When O incorporated on the S sublattice in orthorhombic Ga₂S₃ (Imm2) (crystallographic site 2a located at 0, 0, 0.24) is calculated with r²SCAN with HSE06 band edges, the zero phonon line (hole capture at charge -2) is 2.16 eV, the relaxation energy (hole capture at charge -2) is 0.86 eV, the mean phonon energy (hole capture at charge -2) is 31 meV, the lower bound on the Huang Rhys factor (hole capture at charge -2) is 27.7, the classical barrier to nonradiative capture (hole capture at charge -2) is 0.49 eV and the emission peak if radiative (hole capture at charge -2) is 1.30 eV.
When interstitial O in monoclinic ZnTi(BO₃)₂ (P2₁/c) is calculated with r²SCAN with HSE06 band edges, the unpaired electrons (charge +2) is 0.00, the unpaired electrons (charge +1) is 1, the unpaired electrons (charge 0) is 0.00 and the unpaired electrons (charge -2) is 0.00.